According to r²SCAN ΔSCF on r²SCAN+rVV10 geometries, a surface Zr atom (bonded to 6 O, and to O of the adsorbate; 1.4 Å below the adsorbate-free surface's top heavy atom) beside reacted SiMe3(OMe) (split into C3H9Si (on O) and CH3O (on Zr)) on bare monoclinic ZrO2(-111) (coverage 0.75 per nm²) (remark: its lab check passed, but had no case like this; its calibration, in a metal, may not carry over; other products may be lower; less sure for a transition metal in a compound) has a Zr 3d5/2 core-level binding energy (CLBE, from the surface's pre-adsorption vacuum level, aligned to one measured peak) of 186.75 eV.